rubidium nickel fluoride Rb2NiF4 (space group I4/mmm, no. 139), neutral Ni-site vacancy, 28-atom host supercell / DD-RSH-CAM / M_tot per cell: 0.000 Bohr magnetons / largest atomic spin magnetic moment: 1.854 Bohr magnetons
titanium hafnium niobium oxide TiHf2NbO8 (space group Pmm2, no. 25) / PBEsol+DMFT / highest long-lived on-site d-electron moment in the paramagnetic (PM) phase: 0.090 Bohr magnetons / largest instantaneous d-shell magnetic moment: 1.435 Bohr magnetons
potassium ruthenium oxide KRuO3 (space group R-3m, no. 166), (10-11)-oriented surface, film thickness 8.9 Å / HSE06 / ionization potential (IP): 3.5 eV
C8Mg7N16Y (space group C2/m, no. 12), near configuration / OFR2 / calculated largest energy gap near the Fermi level: 3.290 eV / calculated gap between the highest occupied and lowest unoccupied levels: 0.000 eV
Pd-In compound Pd3In (space group Pmmn, no. 59), substitutional Mg on the In site, sublattice concentration 1/8 / r2SCAN / substitutional energy: 0.1 eV
CaLa2Ag6 (space group P6/mmm) / optB88-vdW / average DOS within approximately ±0.4 eV of the Fermi level: 0.674 states/eV per atom
tantalum tungsten molybdenum phosphide TaW2MoP4 (space group P3m1, no. 156), substitutional Zr on the W site (site 1 of 2), sublattice concentration 1/8 / r2SCAN / substitutional energy: -1.9 eV
strontium platinum palladium phosphide Sr2Pt2Pd2P3 (space group I-4m2, no. 119) / LDA / calculated bandgap: 0.0 eV
Ti-Co-Al compound Ti2CoAl3 (space group P6_3/mmc, no. 194), substitutional Ru on the Co site, Ru doping level: 25% / HSE06 / average DOS within approximately ±0.4 eV of the Fermi level: 0.381 states/eV per atom / spin polarisation in the vicinity of the Fermi level: -0.46 % / M_tot per cell: 11.75 Bohr magnetons / largest atomic spin magnetic moment: 1.691 Bohr magnetons
Ge2Mn3SiZr3(10-10) surface (space group P-62m, no. 189), film thickness 5.7 Å / PBEsol (remark: doubtful) / average DOS within approximately ±0.2 eV of the Fermi level: 0.840 states/eV per atom
yttrium rhodium gallium germanide Y2Rh3GaGe4 (space group P-4m2, no. 115), substitutional Pb on the Ga site, sublattice concentration 1/4 / r2SCAN / a: 4.183 Å / c: 10.37 Å / average of the 4 shortest interatomic distances from the doping site: 2.740 Å / volume change per atom: 1.731 %
Au-Ag-Al compound Au4Ag3Al (space group P4/mmm, no. 123), (110)-oriented surface, film thickness 6.3 Å / optB88-vdW / work function Φ: 4.9 eV
gold aluminum sulfide AuAlS2 (space group P2/c, no. 13), neutral Al-on-Au antisite, 32-site supercell, all Δμ = 0 relative to the elemental phases / r2SCAN / defect formation energy: 0.7 eV
strontium niobium oxide Sr3Nb4O12 (space group Im-3, no. 204), substitutional Ta on the Nb site, sublattice concentration 1/8 / HSE06 / average DOS within approximately ±0.4 eV of the Fermi level: 0.151 states/eV per atom
rubidium gallium iodide Rb4GaI5 (space group I4, no. 79), (100)-oriented surface, film thickness 11.2 Å / HSE06 / calculated bandgap: 4.1 eV
PuTe (space group Fm-3m), (110) surface, 6.5 Å film / MACE-MPA-0 (machine-learned potential) / specific surface energy: 0.8 J m⁻²
Rb5CoTeO2 (space group P4/mmm) / r2SCAN+rVV10 / largest atomic spin magnetic moment: 1.766 Bohr magnetons
Zr-Co-Al compound ZrCo2Al (space group Fm-3m, no. 225), (110)-oriented surface, film thickness 8.5 Å / PBEsol / magnetic moment per atom: 0.0 Bohr magnetons per atom
Ag3PSe4(100) surface (space group Pmn2_1, no. 31), film thickness 15.7 Å / MACE-MPA-0 (machine-learned potential) / specific surface energy: 0.2 J m⁻²
Ti-W-Ir compound Ti6WIr5 (space group Cmmm, no. 65) / PET-OMat-S (machine-learned potential) / Hill-averaged shear modulus G_H: 59.77 GPa / E_Hill: 164.0 GPa / ν (Hill average): 0.371 / longitudinal sound velocity v_l (polycrystalline): 4.730 km/s / isotropic aggregate V_S: 2.138 km/s / Debye temperature Θ_D from the average sound velocity: 290.1 K
GaInSeTe (space group P6_3mc, no. 186), atomically thin sheet, 3-layer / r2SCAN+D3(BJ) (remark: doubtful) / ionization potential (IP): 5.9 eV
La4Al3InSe8 (space group Cm) / PET-OMat-S (machine-learned potential) / formation energy from the elements: -1.4 eV per atom
NiTa2O6 (space group P42/mnm), Ca substituting for Ta, 1 in 8 / HSE06 (remark: doubtful: it includes the strain energy of another functional's geometry) / substitutional energy: 8.1 eV
B2NP (space group Pmc21), (110) surface, 7.5 Å film / HSE06 / EA: 3.8 eV